Calculated properties

reaction of the Ta₂O₅ model cluster TaO(OH)₂-OTaO(OH)₂ with HF₂⁻ and NH₄⁺ in water that breaks the Ta–O bond, reactants plus 3 explicit H2O, preformed etchant complex conc. 1 M, incoming group attaches to the metal first
functional: ωB97M-V/SMD//B3LYP-D4
remark: this method missed its lab check; includes the metal's uptake of water; the metal may hold too few waters; forms with a further bridge, which can be much lower, were left out
electronic energy of the first saddle point (Ta–F bond making with H transfer) relative to the separated-reactant asymptote: -141.2 kJ/mol
electronic energy of the third transition state (2 hydrogen transfers) with respect to the isolated reactants: -180.1 kJ/mol

OH⁻-mediated Si–O bond scission in the SiO₂ model cluster Si(OSiH₃)F₂-OSiH₃ in water, microsolvated by 2 extra waters, 1 mol/L etchant, associative route
functional: ωB97M-V/SMD//B3LYP-D4
remark: this method missed its lab check
electronic energy of the first saddle point (Si–O bond making with H transfer) relative to the separated-reactant asymptote: -34.0 kJ/mol
electronic energy ΔE of the addition intermediate referenced to the free reactants: -144.5 kJ/mol
electronic energy of the silicon–oxygen bond cleavage transition state (TS2) referenced to the infinitely separated reactants: -78.9 kJ/mol
electronic energy of the post-reaction complex with respect to the separated reactants: -135.4 kJ/mol

reaction of SiF₃-PH₂ (a cluster model of phosphorus-doped silicon) with water in aqueous solution that cleaves the Si-P bond, pure water, 3 explicit water molecules added, via the associative pathway
functional: ωB97M-V/SMD//B3LYP-D4
remark: this method missed its lab check; no saddle was found, so a constrained structure stands in for it
relative electronic energy of TS1 (Si–O bond forming, separated reactants = 0): -15.0 kJ/mol
electronic energy of the fourth transition state relative to the separated reactants (Si-O forms): -34.4 kJ/mol

Si-Si bond cleavage in Si(SiH₃)₂(OH)-SiH₃ (a cluster model of silicon) by NH₃ in aqueous solution, microsolvated by 3 extra waters, 1 mol/L etchant, associative route
functional: ωB97M-V/SMD//B3LYP-D4
remark: this method missed its lab check; no saddle was found, so a constrained structure stands in for it
relative electronic energy of TS1 (Si–N bond forming, separated reactants = 0): -8.6 kJ/mol
electronic energy of the second transition state (Si–Si bond breaking) with respect to the isolated reactants: 49.7 kJ/mol

F⁻ attack on a SiF₃-OSiH₃ cluster representing SiO₂ with Si–O bond rupture in aqueous medium, microsolvated by 4 extra waters, 1 mol/L etchant, associative route
functional: ωB97M-V/SMD//B3LYP-D4
remark: this method missed its lab check; no saddle was found, so a constrained structure stands in for it
relative electronic energy of TS1 (Si–F bond forming, separated reactants = 0): -32.3 kJ/mol